DFT results

Zn3SnPb2As3Sb3 (space group Cm) | r²SCAN | E$_{f}$ -0.1 eV atom⁻¹